According to DD-r2SCAN, Zr incorporated on the Al sublattice next to H in an interstitial position in alpha-aluminum(III) oxide (space group R-3c, #167) (lowest formation energy configuration for each q) (remark: not checked against measurements) has a transition level above valence band (0/-1) of 8.12 eV, a pressure coefficient of the transition level's height above the valence band (0/-1) of 16 meV/GPa and a pressure coefficient of the transition level's depth below the conduction band (0/-1) of 34 meV/GPa. At the transition-state theory on RPBE level, an isolated W adatom on Ti(0001) under 1.5% biaxial tensile strain (remark: not checked against measurements; functionals disagree on its spin; the prefactor is assumed, and may be tenfold off) shows a rate per path of exchange with a surface atom (25 °C) of 0.39 s⁻¹, a rate per path of exchange with a surface atom (100 °C) of 220 s⁻¹, a rate per path of exchange with a surface atom (250 °C) of 330000 s⁻¹ and a rate per path of exchange with a surface atom (400 °C) of 2e+07 s⁻¹. At the DFT (PBEsol) level, an adsorbed magnesium cluster of 2 atoms on clean GaN(10-10) (lowest total energy among the structures sampled, no cluster-surface reaction) (remark: the same calculation in r2SCAN+rVV10 missed its lab check; the intact adatom is only metastable) shows a binding energy per atom against isolated adatoms (positive if bound) of 0.00 eV and an energy to detach one atom as an isolated adatom of 0.00 eV. At the rev-vdW-DF2 on r2SCAN+rVV10 geometries level, the reaction Si-O + NH3 → Si-NH2 + H-O of one molecule with one Si-O bond in amorphous-phase ZrSiO4 (single typical site: bond length 1.64 Å, Si under attack with 4 O neighbors, departing O with 2 Si neighbors and a bond angle of 120°) (remark: the same calculation in r2SCAN+rVV10 missed its lab check on reaction energies; a learned potential made the glass; other bonds change too; the search is unsure in glasses with a metal) shows a reaction energy (from the free gas and the empty glass, negative if favourable) of 1.06 eV. At the r2SCAN on HSE06 geometries level, Pd incorporated on the Si sublattice in zinc-blende Si0.5Ge0.5 (an ordered alloy, charge -1, spin 1/2, about C1 symmetry, nucleus: Si with 4 Ge at 2.39 to 2.41 Å, 3.91 Å from the atom with the most spin) (remark: not the lowest state that a search found; the ground state is unsure; sensitive to the k-mesh) shows a net spin on the atom (in its Voronoi cell) of 0.028 electrons. At the ωB97M-V//r2SCAN+rVV10 level, the reaction Zr(acac)3* + F* + Sn(acac)2(g) → Zr(acac)4* + SnF(acac)(g) at a top Zr atom (originally bonded to 6 F) on amorphous ZrF4 model (lateral cell area of 1.39 nm²) (remark: not checked against measurements; a state may be metastable; crowded by its periodic images; one site of one small amorphous model) shows a reaction energy of the ligand's uptake of 0.75 eV. At the r2SCAN with half a core hole level, an O atom (of a hydroxyl; neighbours Ga at 1.87 Å (which has 4 O), In at 2.16 Å (5 O); H at 0.996 Å; 1.0 Å from the defect) at interstitial H (charge +1; as a hydroxyl; nearest metals Ga at 2.3 Å, Ga at 2.5 Å, In at 2.7 Å, In at 2.8 Å and Ga at 3.3 Å) in a-InGaO (In:Ga = 1:1) (remark: such values missed their lab check; a learned potential made the glass; includes a lasting rearrangement of the glass) shows a shift of the onset of the O K-edge absorption (relative to the same atom without the defect) of 1.74 eV and a shift of the centroid of the O K-edge absorption (relative to the same atom without the defect) of 1.69 eV. According to DFT (PBEsol), Ar on W's site at the ⟨100⟩ edge dislocation in W (space group Im-3m) (Burgers vector ⟨100⟩, line along ⟨011⟩, glide plane (011), one defect per 8.9 Å of line) has a distance from Ar to its nearest atom (at the core) of 2.51 Å, a Löwdin charge of Ar (at the core) of 0.33 e, a distance of its best site from the core's centre of 1.5 Å and an excess Voronoi volume of its best site in the clean core of 24.5 %. According to r2SCAN meta-GGA, an O atom (bonded to 4 In; to 3 In without the defect; 2.73 Å from the defect) at an O vacancy holding one H (charge -1; as H on metal; the missing O was bonded to 4 In; nearest metals In at 1.7 Å, In at 2.4 Å, In at 2.4 Å, In at 2.8 Å and Zn at 3.4 Å) in a-InZnO (In:Zn = 5:1) (remark: such values missed their lab check; a learned potential made the glass; metals trap two of the electrons, and in HSE06 such forms are almost never as stable as charge +1) has a quadrupole coupling C_Q of ¹⁷O of -2.01 MHz and a field-gradient asymmetry η of 0.78. According to HSE06 hybrid DFT, an O vacancy with added 2 F near the interface of amorphous HfO2 on amorphous SiO2 (2.0 Å into the amorphous HfO2 from interface 1) (remark: one site in one model) has a net spin moment (charge state +1) of 1 μB and a largest Hirshfeld spin of one atom, on O (charge state +1) of 0.53 μB. At the HSE06 hybrid DFT level, interstitial H in cubic BAs (space group F-43m) (net spin 1 μB at charge 0 and 0 μB at charge -1, in a metastable form at charge -1) (remark: such barriers missed their lab check, and real ones can be far lower) shows a classical capture barrier from the configuration-coordinate curves (electron capture at charge 0) of 0.09 eV and a Marcus capture barrier (electron capture at charge 0) of 0.03 eV. At the ωB97M-V//ωB97X-D3(BJ) level, the gas-phase dissociative ionization e⁻ + HfCl3(SMe) → HfCl3 + SMe⁺ (rearranged) + 2 e⁻ (remark: not checked against measurements) shows a thermochemical threshold energy at 0 K of 11.72 eV. According to RPBE//rev-vdW-DF2, the reaction Ru(dmbd)(CO)3* → Ru(CH3C(CH)C(CH2)CH3)(CO)3* + H* on Ru(10-15) precovered with 1.2 dmbd per nm² (1.69 nm² cell, dmbd: 2,3-dimethylbutadiene) has an energy of the transition state relative to the gas-phase reactant of -0.02 eV. At the PBEsol on HSE06 geometries level, Au incorporated on the Si sublattice in beta-carborundum (3C polytype, charge +1, spin 1, about C1 symmetry, nucleus: Si with 4 C at 1.87 to 1.88 Å, 1.87 Å from the atom with the most spin) (remark: the ground state is unsure; the isotropic part lacks core polarization) shows an isotropic ²⁹Si hyperfine coupling a of 6.05 MHz and an axial ²⁹Si hyperfine coupling b (A∥ = a + 2b) of 0.11 MHz. At the optB88-vdW//rev-vdW-DF2 level, SiHI2 adsorbed on Si-terminated tetragonal WSi2(112) precovered with 6.4 Br per nm² (1.24 nm² cell) (remark: the same calculation in rev-vdW-DF2 missed its lab check on clean surfaces; the surface itself rearranges; the layer rearranges into a higher form than its reference, and a lower one may exist; an adsorbed state may be short-lived; the layer has a lower arrangement that the search missed) shows a change in adsorption energy from the clean surface (positive if weaker) of 1.13 eV. At the HSE06-D3(BJ)//r2SCAN+rVV10 level, the ligand transfer F* + Sn(acac)2 → acac* + SnF(acac), which hands acac to a top Al atom (originally bonded to 6 F) on α-AlF3(01-12) at its sixfold site (1.92 nm² cell) (remark: not checked against measurements; the product has a lower form) shows a reaction energy (from the separated reactants to the separated products) of -1.05 eV and a desorption energy of the gaseous product of 2.65 eV. At the rev-vdW-DF2 level, the reaction CoCp(CO)2* → CoCp(CO)* + CO* on Si-terminated CoSi2(111) precovered with 2.0 (Cp) per nm² (simulation cell of 1.49 nm² in the surface plane) (remark: this method missed its lab check on clean surfaces' barriers; the layer rearranges into a higher form than its reference, and a lower one may exist; the search may have missed a lower arrangement of the layer) shows an activation barrier from the adsorbed reactant of 0.72 eV, an energy of the transition state relative to the gas-phase reactant of -0.49 eV and an energy of the transition state less that on the clean surface, both relative to the gas of -0.01 eV. According to r2SCAN meta-GGA, scandium trialuminide (Al3Sc) (space group Pm-3m, #221) (L1_2 structure, at 8 GPa hydrostatic pressure, uniaxial tension along [100], other stresses relaxed, stress and strain measured from the pressurized state) (remark: past the first instability in r2SCAN) has a volume change (at 17.5% tensile strain) of 11.0 %, a volume change (at 20% tensile strain) of 12.7 %, a volume change (at 22.5% tensile strain) of 14.6 %, a volume change (at 25% tensile strain) of 16.3 %, a volume change (at 27.5% tensile strain) of 17.9 % and a volume change (at 30% tensile strain) of 19.5 %. At the TASK level, an O vacancy with added Se near the interface of amorphous SiO2 on amorphous InGaZnO4 (1.3 Å into the amorphous InGaZnO4 from interface 1) (remark: one site in one model; the glass itself may hold the carrier; includes a wider rearrangement of the stack; an unsure charge correction; the same calculation in HSE06 missed its lab check) shows a transition level above valence band of amorphous InGaZnO4 (+4/+2) of 0.95 eV and a transition level above valence band of amorphous InGaZnO4 (+4/0) of 0.99 eV. At the G0W0@ωB97X-D3(BJ)//ωB97X-D3(BJ) level, gaseous Mo(CNMe) (name: (methyl isocyanide)molybdenum) (remark: not checked against measurements; a ground state's spin is unsure) shows a binding energy of occupied level 7 (counted from the highest, with levels of like energy grouped) of 11.2 eV, a binding energy of occupied level 8 (counted from the highest, with levels of like energy grouped) of 11.3 eV, a binding energy of occupied level 9 (counted from the highest, with levels of like energy grouped) of 13.2 eV, a binding energy of occupied level 10 (counted from the highest, with levels of like energy grouped) of 14.9 eV, a binding energy of occupied level 11 (counted from the highest, with levels of like energy grouped) of 16.8 eV and a binding energy of occupied level 12 (counted from the highest, with levels of like energy grouped) of 22.7 eV. At the r2SCAN on HSE06 geometries level, F incorporated on the O sublattice next to Ti incorporated on the Hf sublattice in monoclinic hafnium(IV) oxide (charge -1, spin 1, on the O site with 3 Hf at a mean 2.08 Å, about C1 symmetry, nucleus: O with 3 Hf at 2.10 to 2.19 Å and 1 Ti at 2.23 Å, 2.23 Å from the atom with the most spin) shows a net spin on the atom (in its Voronoi cell) of 0.042 electrons. According to RPBE on rescaled rev-vdW-DF2 geometries, inward diffusion of F at the Mo/Si-terminated tetragonal MoSi2(110) surface (the most weakly bound atom of an adsorbed layer of 9.3 F atoms/nm² (5 per cell), with the others left on the surface, from its most stable site on the surface to that 2.15 to 4.3 Å deep) (remark: not checked against measurements; metastable, as a structure with a displaced host atom lies lower; a lower route may have been missed; the saddle leads to a state with another adatom moved; not the effective barrier, as the route passes a lower minimum that would trap the atom) has an energy of the saddle point relative to the starting site (without zero-point energy) of 4.76 eV. According to binary-encounter-Bethe (BEB) theory on G0W0 levels//ωB97X-D3(BJ), gaseous GeH3Br (name: bromogermane) (remark: not checked against measurements) has a total electron-impact ionization cross section at 100 eV of 8.36 Å², a total electron-impact ionization cross section at 200 eV of 6.14 Å², a total electron-impact ionization cross section at 500 eV of 3.38 Å² and a total electron-impact ionization cross section at 1000 eV of 2.00 Å². According to HSE06 ΔSCF on r2SCAN geometries, an In atom (with a share of the trapped electrons; neighbours O at 2.09, 2.19 and 2.26 Å; nearest metal Ga at 2.71 Å; 2.02 Å from the defect) at an O vacancy holding one H (charge -1; as H on metal; the missing O was bonded to 4 In; nearest metals In at 2.0 Å, In at 2.5 Å, In at 2.5 Å, Ga at 2.7 Å and In at 3.2 Å) in amorphous InGaZnO_x (In/Ga/Zn molar ratio 10/1/1) (remark: not checked against measurements; a learned potential made the glass; it may ionize in a larger cell; metals trap two of the electrons, and in HSE06 such forms are almost never as stable as charge +1; includes a lasting rearrangement of the glass; without the cell's charged background, about 0.2 eV higher per unit of positive charge) has a core-level In 3d binding-energy shift (relative to its element's mean in the defect-free film) of -0.60 eV.